First-principles data

[r2SCAN] CaTi4CN4 (#166): energy relative to competing phases = 16 meV/atom, DOS at E_F = 0.29 per eV per atom
[r2SCAN+rVV10] PbCl2-type SnCl2: energy relative to competing phases = 6 meV/atom